Simulation summary

Rb3KVCl6 in R-3c by r2SCAN+U+rVV10 => cell volume per atom 29.2 A^3/atom
Pd8In2Sb in C2/m by r²SCAN => principal component of the electric field gradient at the indium site -5.63 ×10²¹ V/m², asymmetry parameter η of the In EFG tensor 0.78, magnitude of e²qQ/h at the In site 105 MHz, max. NQR freq. (In) 16.6 MHz, principal component of the electric field gradient at the antimony site -8.54 ×10²¹ V/m², asymmetry parameter η of the Sb EFG tensor 0.11